First-principles data

With rev-vdW-DF2, we obtain for the reaction SiH4* → SiH3* + H* on Mo(111) (remark: this method missed its lab check; it probably has a faster way to split; no saddle was found on the path) a proposed-path barrier height above the adsorbed initial state of 0.00 eV and an energy of the highest point on the proposed path relative to the gas-phase reactant of -1.35 eV.